Calculated properties

crystal, space group, case, functional, remark, result
amorphous silicon oxycarbide with 9% C and no H (modelled as Si42C10O64), -, "reaction Si-C + HBr → Si-Br + H-C of one molecule with one Si-C bond, at one 1.89 Å bond picked as typical, with the attacked Si bonded to 3 O and 1 C, and the leaving C to 4 Si at angles of 107°, 114° and 117° to the bond", PBE0-D3(BJ) on r²SCAN+rVV10 geometries, the same calculation in r2SCAN+rVV10 missed its lab check on reaction energies; the glass is a bond-switching model; the molecule splits at another bond first, product-state energy with the free molecule plus empty glass as the zero of energy (negative = more stable) 2.23 eV
gaseous CaCl2, -, name: calcium dichloride, binary-encounter-Bethe (BEB) theory on G0W0 levels//ωB97X-D3(BJ), not checked against measurements, electron kinetic energy at the ionisation cross-section peak (E_peak) 60 eV
monoclinic zirconia, P2₁/c, "Sc_Zr–Ta_Zr, charge +1, spin 1/2, about C1 symmetry, nucleus: O with 1 Sc at 2.06 Å and 2 Zr at 2.07 to 2.12 Å, 2.84 Å from the atom with the most spin", PBEsol on HSE06 geometries, -, isotropic hyperfine parameter a for ¹⁷O -4.46 MHz; A_dip(¹⁷O) (A∥ = A_iso + 2A_dip) -11.8 MHz; ¹⁷O CQ 1.03 MHz; Voronoi atomic spin population ρ 0.077 electrons
gaseous AsEt2, -, name: diethylarsenic, binary-encounter-Bethe (BEB) theory on G0W0 levels//ωB97X-D3(BJ), not checked against measurements, ionization rate constant Kiz for Maxwellian electrons at Te = 2 eV 7.3e-16 m³/s; ionization rate constant Kiz for Maxwellian electrons at Te = 3 eV 4.8e-15 m³/s; ionization rate constant Kiz for Maxwellian electrons at Te = 5 eV 2.7e-14 m³/s; ionization rate constant Kiz for Maxwellian electrons at Te = 10 eV 1.3e-13 m³/s
amorphous In-Ga-O with In:Ga = 1:2, -, "O atom (of a hydroxyl; neighbours In at 2.13 Å (which has 6 O), In at 2.17 Å (6 O); H at 0.980 Å; 0.98 Å from the defect) at interstitial H (charge +1; as a hydroxyl; nearest metals Ga at 2.4 Å, In at 2.5 Å, Ga at 2.6 Å, In at 2.7 Å and Ga at 2.8 Å), smeared by 1 eV, energy axis anchored to the peak position measured for ZnO", r²SCAN with a full core hole, not checked against measurements; a learned potential made the glass, O K-edge σ_abs at peak 1 of 2 1.14 Mb; maximum cross-section σ_max of O K-edge absorption peak 2 of 2 1.25 Mb
otherwise hydrogen-covered InN(0001) surface, -, "reaction N2H4(g) + CH3* → N2H3* + CH4(g) (exchange with a surface group; the molecule's H atom bonds to the surface group's C atom, and the rest of the molecule stays on the surface) at a surface In atom, three out of four top-layer atoms carry H, as does an In next to the site, 1.30 nm² simulation cell", transition-state theory on RPBE//r²SCAN+rVV10, not checked against measurements, "log10 of the rate in s⁻¹ per unoccupied site for gas-phase reactant at 1 Torr crossing the barrier at 400 °C -2.9; log10 of the rate in s⁻¹ per unoccupied site for gas-phase reactant at 1 Torr crossing the barrier at 550 °C -2.1; log10 of the rate in s⁻¹ per unoccupied site for gas-phase reactant at 1 Torr crossing the barrier at 700 °C -1.6; base-10 logarithm of the rate constant (s⁻¹) at 400 °C, with the adsorbed state as the initial state 3.3; base-10 logarithm of the rate constant (s⁻¹) at 550 °C, with the adsorbed state as the initial state 5.0; base-10 logarithm of the rate constant (s⁻¹) at 700 °C, with the adsorbed state as the initial state 6.1"
PbZr₀.₅Ti₀.₅O₃(001) slab in the tetragonal P4mm phase between two O-terminated IrO₂(101) contacts held at equal potential, -, "11 cation planes thick, ending in (Zr,Ti)O2, ordered alloy, rutile IrO2 strained to fit the film, abrupt single-domain model, at the interface that the polarization points away from", r²SCAN+rVV10, not checked against measurements; the electrode is strained by up to 5.9%; an electrode reconstructed; the film reconstructed here, areal density of Zr(film)–O(electrode) contacts 3.1 per nm²; closest Zr(film)···O(electrode) contact 2.13 Å; mean interfacial bond length between film Zr and electrode O 2.20 Å; areal density of Ti(film)–Ir(electrode) contacts 7.3 per nm²; closest Ti(film)···Ir(electrode) contact 2.84 Å; mean interfacial bond length between film Ti and electrode Ir 3.30 Å
aqueous [Ga(NO3)3(H2O)3], -, "octahedral, singlet, ligand bound by 3 O; ligand, in any protonation state: nitrate", ωB97M-V/SMD//B3LYP-D4 with 12 explicit outer waters, -, net IAO charge on the outer-sphere waters 0.32 e
baddeleyite-type hafnium oxide, -, "Ta_Hf–Y_Hf, charge +1, spin 1/2, about C1 symmetry, nucleus: O with 2 Hf at 2.14 to 2.15 Å and 1 Y at 2.37 Å, with the most spin", PBEsol on HSE06 geometries, -, isotropic hyperfine parameter a for ¹⁷O -17.6 MHz; A_dip(¹⁷O) (A∥ = A_iso + 2A_dip) -68.2 MHz; ¹⁷O CQ -7.62 MHz; Voronoi atomic spin population ρ 0.468 electrons
3C-silicon carbide, F4̄3m, "S–vacancy pair moving on the Si sublattice, path: the lowest for long-range travel, charge +1", DFT-PBEsol, not checked against measurements, "diffusion barrier 5.85 eV; migration volume (positive if pressure raises the barrier) 7.1 Å³; lowest slope of migration energy vs. tensile biaxial strain in the (001) plane among hop orientations -272 meV/%; rate of change of the diffusion barrier with equibiaxial tensile strain in the (001) plane, highest value over orientations 117 meV/%; minimum strain derivative of the migration barrier over orientations, uniaxial stress along [110] (tensile strain positive) -154 meV/%; (∂Em/∂ε)_max over orientations, uniaxial stress along [110], tension positive 153 meV/%"
Ti(CH₃O)₃F + CH₃OH → Ti(CH₃O)₄ + HF (gas-phase protonolysis), -, -, ωB97M-V//ωB97X-D3(BJ), this method missed its lab check on transition metals' reaction enthalpies, heat of reaction ΔH at 298 K 48.2 kJ mol⁻¹; Gibbs free energy of the products relative to the reactants at 100 °C and 1 bar 54.1 kJ mol⁻¹; Gibbs free energy of the products relative to the reactants at 200 °C and 1 bar 56.4 kJ mol⁻¹; Gibbs free energy of the products relative to the reactants at 300 °C and 1 bar 58.7 kJ mol⁻¹; Gibbs free energy of the products relative to the reactants at 400 °C and 1 bar 61.0 kJ mol⁻¹
orthorhombic antimony selenide, -, point defect Liᵢ, DD-RSH-CAM, a lower state may be missing; the carriers may be the host's own; a further charge may be stable; this method missed its lab check, single stable charge state of the dopant 1 e
alpha-Al2O3, R-3c, "Si on Al's site, net spin 0 μB at charge +1 and 1 μB at charge 0", HSE06 + one-dimensional multiphonon theory, "one charge is never the lowest (negative U); from an extrapolated curve; other routes probably dominate; such values missed their lab check badly, and real capture can be far faster", "direct MPE electron capture cross section at room temperature (initial charge +1) 7e-19 cm²; direct MPE electron capture cross section at 150 K (initial charge +1) 1.2e-21 cm²; direct MPE electron capture cross section at 450 K (initial charge +1) 2.6e-17 cm²; electron capture coefficient Cn at room temperature by direct multiphonon capture, initial charge state +1 1.3e-11 cm³/s; activation energy of the electron capture cross-section near 300 K, charge state +1 0.25 eV"
ditungsten nitride, I4₁/amd, point defect Mnᵢ, RPBE on r²SCAN geometries, not checked against measurements; the host's order may not be its lowest, Mn defect formation energy (reference: elemental bulk Mn) 4.41 eV
"single palladium adatom at an A-type step, with its square microfacet, on Ag(111)", -, -, RPBE, -, ΔE(terrace → step foot) -0.626 eV
clean NiSi(010) surface (indexed in Pnma with b as the shortest axis), -, "C atom (bonded to H and 2 C, and to Ni of the surface) of intact adsorbed RuCp2, adsorbed at a surface density of 0.89 × 10¹⁴ per cm²", r²SCAN ΔSCF on r²SCAN+rVV10 geometries, "not checked against measurements; the thin slab distorts; the surface is metastable, as it has a lower form; partly dissociated, with a bond stretched by over 18%", "C 1s CLS (reference: C bonded to H, 2 C and Ru in RuCp2 gas, adsorbate-free surface WF added) -1.15 eV; initial-state part of the C 1s shift (relative to C bonded to H, 2 C and Ru in gaseous RuCp2, after adding the adsorbate-free surface's work function) 1.31 eV; final-state (screening) part of the C 1s shift (relative to C bonded to H, 2 C and Ru in gaseous RuCp2, after adding the adsorbate-free surface's work function) -2.46 eV"